Crystal; Symmetry; System; Method; Result
wurtzite gallium nitride; -; B_Ga–Mn_Ga center, charge 0, C1 symmetry, local vibrational mode: the 9th highest of 9, in a phonon gap; DFT (r2SCAN); "fraction of the mode's kinetic energy on a nearby Mn atom 0.03; modal KE fraction (N neighbour, 1.68 Å from defect B) 0.03"
magnesium oxide; Fm-3m, no. 225; Al_Mg–B_Mg center, charge +1, Cs symmetry, local vibrational mode: the 3rd highest of 3; DFT (r2SCAN); "fractional contribution of the defect's boron atom to the kinetic energy of the mode 0.56; mode kinetic energy fraction on O at 1.55 Å from the defect B atom (higher value of 2 such neighbors) 0.11; modal KE fraction (O neighbour, 1.54 Å from defect B) 0.04; KE(O)/KE(mode) for O at 1.55 Å from defect B (lower ratio of 2 such atoms) 0.04; kinetic energy fraction of the mode localized on a Mg neighbor at 2.54 Å from the defect B 0.02; angle of the mode eigenvector to a ⟨100⟩ axis at the defect's boron atom 20 degrees"
hexagonal lanthanum oxide; P-3m1, no. 164; Si_La–V_O center, charge +3, at a 4-fold site of O, 6-fold site of O and a 4-fold site of O, C1 symmetry, local vibrational mode: the 2nd highest of 4; DFT (r2SCAN); "fractional contribution of the defect's silicon atom to the kinetic energy of the mode 0.47; modal KE fraction (O neighbour, 1.67 Å from defect Si) 0.25; mode kinetic energy fraction on O at 1.66 Å from the defect Si atom (higher value of 2 such neighbors) 0.19; KE(O)/KE(mode) for O at 1.66 Å from defect Si (lower ratio of 2 such atoms) 0.07; angle between the c axis and the displacement of the defect Si atom 87 degrees"
zinc blende indium phosphide; -; Si_In–V_In center, charge -1, C1 symmetry, local vibrational mode: the 5th highest of 7, mostly of atoms other than the defect's Si, in a phonon gap; DFT (r2SCAN); "kinetic energy fraction of the mode localized on a P neighbor at 2.25 Å from the defect Si 0.54; kinetic energy fraction of the mode localized on a P neighbor at 2.32 Å from the defect Si 0.07; fractional contribution of the defect's silicon atom to the kinetic energy of the mode 0.07; fraction of the mode's kinetic energy on a nearby In atom 0.07; mode KE fraction on one P at 2.34 Å from defect Si (higher of 2 values) 0.05; fraction of the mode's kinetic energy on a P atom 2.34 Å from the defect's Si atom (smaller fraction of 2 such atoms) 0.05"